amorphous InGaO_x (In/Ga = 1/2), Ga atom (bonded to 6 O at 1.87 to 2.25 Å), defect-free, quenched sample 6
functional: LAK on r2SCAN geometries
remark: such values missed their lab check; a learned potential made the glass
quadrupole coupling C_Q of ⁷¹Ga: -28.0 MHz

H interstitial near the a-SiO2/β-Ga2O3(-201) interface, 1.5 Å into the amorphous SiO2 from interface 2, bonded to 1 O at charge +1, bonded to 1 Ga at charge -1
functional: DFT-r2SCAN
remark: one site in one model; shallow levels aren't counted
stable charge with the Fermi level at the VBM of β-Ga2O3: 1 e
stable charge with the Fermi level at the CBM of β-Ga2O3: -1 e

monoclinic zirconia, Pd at the Zr position (Pd_Zr), charge +1, spin 1/2, about C1 symmetry, nucleus: Pd with 6 O at 1.94 to 2.11 Å, part of the defect, 2.0 Å from the atom with the most spin
functional: PBEsol on HSE06 geometries
remark: a lower, rearranged state exists
net spin on the atom (in its Voronoi cell): 0.159 electrons

monoclinic hafnium oxide in P21/c, Si-Al pair (Si_Hf–Al_Hf), charge 0, spin 1/2, about C1 symmetry, nucleus: Si with 4 O at 1.64 to 1.66 Å, part of the defect, 2.87 Å from the atom with the most spin
functional: PBEsol on HSE06 geometries
remark: a lower, rearranged state exists
net spin on the atom (in its Voronoi cell): -0.003 electrons

protonolysis reaction NbF5(g) + CH3CH2OH(g) → Nb(CH3CH2O)F4(g) + HF(g)
functional: PW6B95-D3(BJ)//ωB97X-D3(BJ)
remark: the same calculation in ωB97M-V missed its lab check on activation energies; the saddle lies below the separated products
activation enthalpy at 298 K (from separated reactants, singlet path): -4.7 kJ/mol

amorphous SiO2 with 4.1 OH groups/nm², C atom (in C16H41HfN4; bonded to 2 H, N and C; C-N 1.49 Å, C-C 1.51 Å; one of 3 alike) of reacted Hf(NEt2)4 (turned into C16H41HfN4 (with H from the slab, on O)), coverage 0.34 per nm²
functional: r2SCAN ΔSCF on r2SCAN+rVV10 geometries
remark: not checked against measurements; one small patch, and a learned potential made the glass; the surface is metastable, as it has a lower form; other products may be lower
core-level C 1s binding-energy shift (relative to C bonded to 2 H, N and C in gaseous Hf(NEt2)4, a mean over 8 such atoms): 0.83 eV
initial-state part of the C 1s shift (relative to C bonded to 2 H, N and C in gaseous Hf(NEt2)4, a mean over 8 such atoms): 1.08 eV
final-state (screening) part of the C 1s shift (relative to C bonded to 2 H, N and C in gaseous Hf(NEt2)4, a mean over 8 such atoms): -0.25 eV

transition state for diffusion of O into the N-terminated ε-TaN(10-11) surface, the most weakly bound atom of an adsorbed layer of 4.8 O atoms/nm² (4 per cell), with the others left on the surface, between its most stable site up to 2.15 Å deep and that 2.15 to 4.3 Å deep
functional: rev-vdW-DF2
remark: the saddle leads to a state with a displaced host atom
height of O above the clean surface's top atoms: -3.21 Å
distance from O to the nearest Ta: 1.98 Å
distance from O to the nearest N: 2.30 Å
distance from O to the nearest other O of the layer: 3.34 Å
Bader charge of O: -1.19 e

the gas-phase reaction C6H5NH2 + SiCl(OSiH3)3 → HCl + Si(OSiH3)3(NHC6H5), second reactant: a molecular model of a chloride; surface modeled: silica
functional: ωB97X-D3(BJ)
reaction entropy at 298 K and 1 bar: -46.1 J/(mol K)

Hf0.5Zr0.5O2 (orthorhombic, (100) orientation) on SiO2 (amorphous), Hf atom (bonded to 6 O at 1.94 to 2.56 Å; 2.5 Å from the defect's centre; 1.3 Å into the orthorhombic Hf0.5Zr0.5O2 from the interface) at an O vacancy (charge 0; 3.0 Å into the orthorhombic Hf0.5Zr0.5O2 from the interface) in a stack
functional: DFT-HSE06
remark: one small model of the interface; the alloy is an ordered stand-in
intrinsic-atomic-orbital (IAO) charge of Hf (ground state): 1.41 e

aqueous etch step in which HF and H3O⁺ together break the Si-O bond of the Al-silicate cluster SiF3-OAl(OH)2(H2O), 3 further explicit waters, etchant at 1 mol/L, its parts already together, associative path
functional: ωB97M-V/SMD//B3LYP-D4
remark: this method missed its lab check; the metal has fewer neighbors than in many solids, so may react far more easily than its film; the metal may hold too few waters; forms with a further bridge, which can be much lower, were left out
gas-phase electronic part of the Gibbs energy barrier at 25 °C: 24.6 kJ/mol
continuum solvation part of the Gibbs energy barrier at 25 °C: 30.1 kJ/mol
zero-point part of the Gibbs energy barrier at 25 °C: -3.2 kJ/mol
thermal enthalpy part of the Gibbs energy barrier at 25 °C: 2.7 kJ/mol
entropic (-TΔS) part of the Gibbs energy barrier at 25 °C: -7.6 kJ/mol

ordered Hf0.5Zr0.5O2 in Pc, Ta-Al pair (Ta_Hf–Al_Zr), polar orthorhombic phase, Hf and Zr in alternate (001) planes, charge +1, spin 1/2, about C1 symmetry, nucleus: Zr with 7 O at 2.04 to 2.30 Å, 3.67 Å from the atom with the most spin
functional: DFT-HSE06
remark: hardly checked against measurements for such a metal; a lower, rearranged state exists; the isotropic part is numerically unsure by about 3 MHz; the isotropic part lacks core polarization
principal ⁹¹Zr hyperfine value (smallest in size): 2.44 MHz
principal ⁹¹Zr hyperfine value (middle in size): 2.68 MHz
principal ⁹¹Zr hyperfine value (largest in size): 3.01 MHz

F-43m ZnTe host with arsenic incorporated at 1.56% of the tellurium lattice positions (2.8×10²⁰ cm⁻³), periodic array of neutral dopants, at the undoped r2SCAN+rVV10 lattice, no spin-orbit coupling
functional: LAK on r2SCAN geometries
remark: the same calculation in HSE06 missed its lab check
theoretical change in the band gap (undoped host with as many holes in jellium): 0.001 eV
rise of the absorption edge (undoped host with as many holes in jellium): 0.193 eV
optical effective mass (undoped host with as many holes in jellium): 0.518 m_e
unscreened plasma energy (undoped host with as many holes in jellium): 0.860 eV

tetragonal strontium titanate, Cr at the Ti position (Cr_Ti), charge +1, spin 1/2, about C1 symmetry, nucleus: O with 1 Cr at 1.75 Å, 1 Ti at 2.28 Å and 3 Sr at 2.63 to 2.82 Å, 1.75 Å from the atom with the most spin
functional: r2SCAN on HSE06 geometries
remark: some of the distortion may be the host's own
quadrupole coupling eQVzz/h of ¹⁷O: -2.44 MHz
net spin on the atom (in its Voronoi cell): -0.079 electrons

monoclinic (P21/c) ZrO2 with Y on 12.5% of the cation sites and compensating vacancies on 3.12% of the O sites, clamped to the polar phase's (001) plane at 0% biaxial strain, in its own lowest orientation, one quasi-random Zr28Y4O62 cell
functional: DFT-PBEsol
remark: not checked against measurements
shortest edge of the pseudocubic cell: 5.090 Å
middle edge of the pseudocubic cell: 5.268 Å
longest edge of the pseudocubic cell: 5.323 Å

amorphous Ga-Zn oxide (Ga:Zn = 2:1), O atom (neighbours Ga at 1.82 Å (which has 4 O), Ga at 1.91 Å (4 O), Ga at 1.92 Å (4 O); 1.72 Å from the defect) at an O vacancy (charge +2; the missing O was bonded to 2 Ga and 1 Zn; nearest metals Ga at 1.8 Å, Zn at 2.3 Å, Ga at 2.4 Å, Ga at 3.1 Å and Ga at 3.1 Å)
functional: r2SCAN with a full core hole
remark: such values missed their lab check; a learned potential made the glass
shift of the onset of the O K-edge absorption (relative to the same atom without the defect): 0.33 eV
shift of the centroid of the O K-edge absorption (relative to the same atom without the defect): 0.07 eV

P replacing Si at the (114)[1-10] STGB in C11b MoSi2, substituting on the most compressed Si site, one solute atom per 0.81 nm²
functional: DFT-r2SCAN
remark: not checked against measurements
segregation energy from a substitutional site in bulk MoSi2 (negative if bound): -0.06 eV

cubic gallium antimonide in F-43m, substitutional Fe on the Ga site at the Sb-core 30° Shockley partial, Burgers vector 1/6⟨112⟩, line along ⟨110⟩, glide plane (111), core structure: glide set, with its core atoms paired along the line, one defect per 17.3 Å of line
functional: DFT-r2SCAN
remark: this method missed its lab check in Si; includes the potential of a charged line, which depends on the cell
binding energy to the dislocation (positive if they attract, charge -1): 0.44 eV

interstitial F near the a-Al2O3/a-InGaZn4O7 interface, 0.1 Å into the amorphous Al2O3 from interface 1, bonded to 1 Al + 1 Zn at charge +1, bonded to 2 Al at charge -1
functional: DFT-HSE06
remark: one site in one model; a metastable level; the glass itself may hold the carrier; includes a wider rearrangement of the stack; the defect moves or rebonds away from this site; not converged with the cell's size; this method missed its lab check
transition level above valence band of amorphous InGaZn4O7 (0/-1): 0.61 eV
transition level below conduction band of amorphous InGaZn4O7 (0/-1): 1.86 eV
transition level above valence band of amorphous Al2O3 (0/-1): 0.47 eV
transition level below conduction band of amorphous Al2O3 (0/-1): 4.97 eV

bare Ni(111), reaction H2O → OH* + H* (dissociative adsorption), 0.83 nm² cell
functional: transition-state theory on rev-vdW-DF2//r2SCAN+rVV10
remark: r2SCAN+rVV10 missed its lab check on barriers
log10 of the rate constant of crossing the barrier in s⁻¹ (from the adsorbed state, 300 °C): 6.0
log10 of the rate constant of crossing the barrier in s⁻¹ (from the adsorbed state, 400 °C): 7.0

zinc oxide, Pt at an interstitial site (Pt_i), in the lowest form on its migration path
functional: DFT-PBEsol
remark: a rival form or path lies close; not checked against measurements
lowest principal value of the elastic dipole (positive if it expands the crystal) (charge 0): 13.1 eV
middle principal value of the elastic dipole (positive if it expands the crystal) (charge 0): 18.2 eV
highest principal value of the elastic dipole (positive if it expands the crystal) (charge 0): 20.5 eV

In3AlAs4 in P-43m, Nb on Al's site, an ordered alloy
functional: DFT-HSE06
emission width at 300 K (electron capture at charge +1): 0.19 eV

aluminum nitride, O-B pair (O_N–B_Al), charge 0, spin 1/2, about Cs symmetry, nucleus: B with 3 N at 1.59 to 1.60 Å and 1 Al at 2.46 Å, part of the defect and with the most spin
functional: DD-PBE0 on HSE06 geometries
isotropic ¹¹B hyperfine coupling a: 110 MHz
axial ¹¹B hyperfine coupling b (A∥ = a + 2b): 33.8 MHz
quadrupole coupling eQVzz/h of ¹¹B: -0.06 MHz
net spin on the atom (in its Voronoi cell): 0.487 electrons

amorphous GaZnO_x (Ga/Zn = 1/1), O atom (bonded to 3 Ga; 3.29 Å from the defect) at interstitial H (charge -1; as a hydroxyl; nearest metals Zn at 2.4 Å, Ga at 2.4 Å, Zn at 2.4 Å, Zn at 2.6 Å and Ga at 3.2 Å)
functional: HSE06 on r2SCAN geometries
remark: such values missed their lab check; a learned potential made the glass; metals trap two of the electrons; includes a lasting rearrangement of the glass
quadrupole coupling C_Q of ¹⁷O: 5.23 MHz

the reaction Ti(CH3CH(CH3)O)4* → Ti(CH3CH(CH3)O)3(CH3C(CH3)O)* + H* on Si-terminated C54-TiSi2(111) precovered with 13.2 H per nm², 1.82 nm² cell
functional: rev-vdW-DF2
remark: this method missed its lab check on clean surfaces' barriers; the surface itself rearranges; the layer has a lower arrangement that the search missed; the layer rearranges into a higher form than its reference, and a lower one may exist; the search may have missed a lower arrangement of the layer; may include a further rebuilding of the surface
activation barrier from the adsorbed reactant: 1.72 eV